| formula | system | functional | lowest optical phonon frequency at Γ (imaginary shown as negative) [cm⁻¹] |
|---|---|---|---|
| WSeTe | sheet, -0.5% biaxial strain in its plane | DFT (PBEsol) | 140.2 |